crystal, symmetry, case, theory, "near-Fermi-level density of states (DOS, window half-width ≈ 0.2 eV) [states/eV per atom]"
RhRu₂(0001) slab, #164, 12.8 Å film, r²SCAN, 1.197